Task: estimate the r²SCAN+rVV10 result for CrSe2 (chromium diselenide) (P63/mmc, No. 194) (T/K = 300).
Answer: a-axis phonon thermal conductivity κ_ph 40 W m-1 K-1, κ_L along b 40 W m-1 K-1 and c-axis lattice thermal conductivity 3.0 W m-1 K-1

Q: What does r2SCAN give for CoSb3 (cobalt triantimonide) (Im-3, No. 204)?
A: The α_e is 0.080, the conduction-band polaron binding energy is 2.3 meV, the m*_pol (electron) is 0.21 mₑ, the Fröhlich polaron coupling constant for holes is 0.057, the E_b (hole polaron) is 1.7 meV and the m* (hole polaron) is 0.10 mₑ.

Q: What does r2SCAN give for Ba2BN2F (Pnma, No. 62)?
A: The energy above hull (E_hull) is 0.0 meV/atom, the E_coh is 5.42 eV per atom and the mass density is 4.71 g/cm^3.

Q: What does r2SCAN give for AlGaCu2S4 (I-4, No. 82) (remark: signs depend on the cell's orientation)?
A: The linear electrooptic coefficient r41 (ionic term) is -0.81 pm/V, the linear electrooptic coefficient r63 (ionic term) is -0.75 pm/V, the linear electrooptic coefficient r51 (ionic term) is -0.05 pm/V and the linear electrooptic coefficient r13 (ionic term) is -0.06 pm/V.